Calculated properties

Ti4PbSiN2 [P2/m, monoclinic] by GGA-PBEsol -> N(E) within ~0.2 eV of E_F 0.687 states/eV per atom